First-principles data

Crystal; System; Theory; Remark; Core-level C 1s binding-energy shift (relative to C bonded to 3 H and C in gaseous acetone) [eV]; Initial-state part of the C 1s shift (relative to C bonded to 3 H and C in gaseous acetone) [eV]; Final-state (screening) part of the C 1s shift (relative to C bonded to 3 H and C in gaseous acetone) [eV]
dehydrated a-SiO2 surface carrying free OH groups (1.4 per nm²) alongside strained, exposed Si atoms; "C atom (bonded to 3 H and C; C-C 1.47 Å) of intact adsorbed acetone, at a coverage of 0.69/nm²"; r2SCAN ΔSCF on r2SCAN+rVV10 geometries; "not checked against measurements; one small patch, and a learned potential made the glass; the surface is metastable, as it has a lower form; at best metastable, as a reacted form is lower"; 0.69; 1.55; -0.86